Calculated properties

Within r2SCAN+U, W2Si2O7 [C2/m] is found to have a ρ_calc of 6.85 g/cm3 and a decomposition energy ΔE_d (compound minus competing phases) of 144 meV per atom.
trigonal WSb2F [#143] was studied in r2SCAN+rVV10, where its formation enthalpy equals -0.78 eV/atom.
Zn2BeSe3 [P31] was studied in r2SCAN+rVV10, where its formation enthalpy equals -0.85 eV/atom.
Within r2SCAN+rVV10, monoclinic Al2SnO5 [#14] is found to have a formation enthalpy of -2.81 eV/atom.
tetragonal CoPd3S4 [#84] was studied in PBEsol, where its bulk modulus K equals 132 GPa.
Within r2SCAN+DMFT at 600 K with a fixed double counting, tetragonal ScTiCoPd5 [#123] (double counting: fixed, bands: r2scan, kelvin: 600) is found to have a minimum of the magnetic-ion character at the VBM and at the CBM (DMFT, 0 if gapless or if the gap is set by a wide band) of 0.00 %.
Within r2SCAN, the (21-31) surface of Ti5Si [R32] is found to have a γ_surf of 2.20 J m-2.
orthorhombic LaBiSnS5 [#26] was studied in r2SCAN+rVV10, where its V/N equals 22.5 Å3/atom.